With PBEsol on r²SCAN geometries, we obtain for Na on Pd's site in amorphous Pd80Si20 (mean over sites) (remark: not checked against measurements; a learned potential made the glass; only 1 site gave a value; sites were chosen for an easy hop of the host's atom) a binding energy to a neighbouring Pd vacancy (positive if they attract) of 0.66 eV.